With DFT (LDA), we obtain for GeScBiTe4 in Cccm (remark: doubtful: it includes the strain energy of another functional's geometry) a ΔE relative to the I-4m2 configuration of -17.50 meV/atom.